Task: estimate the r2SCAN+rVV10 result for the band of the symmetric C-H stretch of CH3 bonded to C (4 modes per cell) at the reacting site after the step O-SiMe3* + [AlMe2(OiPr)]2 → O-Al2Me3(OiPr)2* + SiMe4 (earlier: SiMe3(NMe2) binds at O-H and loses NMe2 as HNMe2) on (101)-oriented alpha-cristobalite SiO$_{2}$ with 4.9 Q3 Si-OH surface sites per nm² (computational cell 1.6 nm² in area) (remark: not checked against measurements; the product may have lower forms).
Answer: I$_{IR}$ per cell (E ⊥ surface) 17 km/mol

Task: estimate the rev-vdW-DF2 result for the band of the antisymmetric Ge-H stretch of GeH3 bonded to Si (2 modes per cell) at the reacting site after the step Ge2H6(g) → GeH3* + GeH3* (at the two atoms of one dimer (bare Si and bare Sn)) on otherwise H-passivated Si(001)-(2×1) surface (computational cell 2.4 nm² in area) (remark: not checked against measurements; the product may have lower forms).
Answer: I$_{IR}$ per cell (E ⊥ surface) 15 km/mol

Q: What does rev-vdW-DF2 give for the band of the C-H stretch of CH2 bonded to two C (the highest in wavenumber of 3 such; 2 modes per cell) at the reacting site after the step Ru(EtCp)2 → C14H17Ru* + H* (Ru(EtCp)2 dissociates at a C-H bond of an ethyl's CH3) on Ir(111) with 0.25 ML of O in fcc hollows, (2×2) (computational cell 1.0 nm² in area) (remark: not checked against measurements; the product may have lower forms)?
A: The I$_{IR}$ per cell (E ⊥ surface) is 0.0 km/mol.

Q: What does DFT-PBEsol give for the band of the bend of CH bonded to two C and Ru (mixed with the C-C stretch of CH bonded to two C and Ru; the 3rd highest in wavenumber of 7 such; one mode per cell) at the reacting site after the step C5H5* → C5H4* + H* (earlier: Cp is adsorbed alone) on Ru(0001) (clean) (computational cell 1.0 nm² in area) (remark: not checked against measurements; the product may have lower forms)?
A: The I$_{IR}$ per cell (E ⊥ surface) is 0.2 km/mol.

Q: What does r2SCAN+rVV10 give for the band of the O-H stretch of hydrogen-bonded OH bonded to two Al (the higher in wavenumber of 2 such; one mode per cell) at the reacting site after the step O-SiMe3* + AlMe3 → O-AlMe2* + SiMe4 (earlier: SiMe3(NMe2) binds at O-H and loses NMe2 as HNMe2) on hydroxylated α-Al2O3(0001), with 15.3 bridging OH per nm² (1.4 nm² cell) (remark: not checked against measurements; the product may have lower forms)?
A: The I$_{IR}$ per cell (E ⊥ surface) is 74 km/mol.

Q: What does DFT-PBEsol give for the band of the bend of OH bonded to Ga and In (one mode per cell) at the reacting site after the step O-H* + O-SiH2(NHtBu)* → (O)2SiH2* + tBuNH2 (earlier: SiH2(NHtBu)2 binds at O-H and loses NHtBu as tBuNH2) on amorphous InGaZnO$_{4}$ surface carrying 6.9 × 10¹⁴ OH/cm² (computational cell 1.2 nm² in area) (remark: not checked against measurements; one small patch, and a learned potential made the glass; the product may have lower forms; rough, from few k-points)?
A: The integrated IR absorption intensity per cell, summed over both in-plane polarisations is 260 km/mol.

Q: What does r2SCAN+rVV10 give for the band of the O-H stretch of weakly hydrogen-bonded OH bonded to Si (6 modes per cell) at the reacting site after the step O-H* + MoO2Cl2 → O-MoO2Cl* + HCl on OH-terminated 4H-SiC(0001) (one OH per surface Si atom) (computational cell 1.0 nm² in area) (remark: not checked against measurements; an idealized termination; the product may have lower forms)?
A: The I$_{IR}$ per cell (E ⊥ surface) is 96 km/mol.

Task: estimate the r2SCAN+rVV10 result for the band of the symmetric Mo-C stretch of CH3 bonded to three Mo (one mode per cell) at the reacting site after the step AlMe2(OiPr) → AlMe(OiPr)* + Me* on Mo(110) (clean) (computational cell 1.1 nm² in area) (remark: not checked against measurements; the product may have lower forms).
Answer: I$_{IR}$ per cell (E ⊥ surface) 0.2 km/mol

Q: What does rev-vdW-DF2 give for the band of the rock of NH2 bonded to Al (mixed with the Al-N stretch of NH2 bonded to Al; 4 modes per cell) at the reacting site before the step N-H* + Hf(NMe2)4 → N-Hf(NMe2)3* + HNMe2 on AlN(10$\bar{1}$0) with 1 ML NH$_{2}$ atop surface Al and 1 ML H atop surface N (one per site) (computational cell 0.9 nm² in area) (remark: not checked against measurements; less sure, as it couples to atoms that were held)?
A: The I$_{IR}$ per cell (E ⊥ surface) is 71 km/mol.

Task: estimate the DFT-PBEsol result for the band of the Si-N stretch of NH2 bonded to Si (mixed with the motion of the slab's own bonds; 7 modes per cell) at the reacting site before the step N-H* + MoCl5 → N-MoCl4* + HCl on β-Si$_{3}$N$_{4}$(0001) with 6.0 NH$_{2}$/nm² and 6.0 NH/nm² (computational cell 1.5 nm² in area) (remark: not checked against measurements; rough, from few k-points).
Answer: integrated IR absorption intensity per cell, summed over both in-plane polarisations 570 km/mol

Task: estimate the DFT-PBEsol result for the band of the rock of CH3 bonded to Si (mixed with the antisymmetric Si-C stretch of CH3 bonded to Si; bend of OH bonded to two Hf; the 2nd highest in wavenumber of 3 such; 2 modes per cell) at the reacting site after the step O-H* + SiMe3(NMe2) → O-SiMe3* + HNMe2 on amorphous HfO$_{2}$ surface carrying 6.7 × 10¹⁴ OH/cm² (computational cell 1.2 nm² in area) (remark: not checked against measurements; one small patch, and a learned potential made the glass; the product may have lower forms).
Answer: I$_{IR}$ per cell (E ⊥ surface) 6.9 km/mol

Q: What does DFT-PBEsol give for the band of the rock of CH3 bonded to N (mixed with the antisymmetric Hf-N stretch of N bonded to two C and Hf; the 4th highest in wavenumber of 4 such; 3 modes per cell) at the reacting site after the step C-H* + Hf(NMe2)4 → C-Hf(NMe2)3* + HNMe2 on hydrogen-terminated diamond (111) surface with one H on each surface C (computational cell 0.9 nm² in area) (remark: not checked against measurements; the product may have lower forms)?
A: The I$_{IR}$ per cell (E ⊥ surface) is 3.4 km/mol.

Q: What does r2SCAN+rVV10 give for the band of the antisymmetric C-H stretch of CH3 bonded to Si (6 modes per cell) at the reacting site after the step SiMe3(NMe2) → SiMe3* + NMe2* on Cu(100) (clean) (computational cell 1.0 nm² in area) (remark: not checked against measurements; the product may have lower forms)?
A: The I$_{IR}$ per cell (E ⊥ surface) is 20 km/mol.

Q: What does r2SCAN+rVV10 give for the band of the Ge-H stretch of GeH bonded to three Ge (the lower in wavenumber of 2 such; 2 modes per cell) at the reacting site after the step Ge-H* + SiMe3(NMe2) → Ge-SiMe3* + HNMe2 on hydrogen-terminated germanium (111) with one hydrogen atom on every surface atom (computational cell 1.2 nm² in area) (remark: not checked against measurements; the product may have lower forms)?
A: The I$_{IR}$ per cell (E ⊥ surface) is 43 km/mol.

Task: estimate the DFT-PBEsol result for the band of the antisymmetric Si-C stretch of CH3 bonded to Si (mixed with the rock of CH3 bonded to Si; one mode per cell) at the reacting site after the step SiMe3(NMe2) → SiMe3* + NMe2* on Ag(111) (clean) (computational cell 1.2 nm² in area) (remark: not checked against measurements; the product may have lower forms).
Answer: I$_{IR}$ per cell (E ⊥ surface) 0.0 km/mol